Compound	Symmetry	System	Theory	Density of electronic states g(E) within roughly 0.2 eV on either side of the Fermi level [states/eV per atom]
Au1 Bi2 Ca1	P4/nmm	(100) surface, 11.7-Å-thick slab	LDA	0.488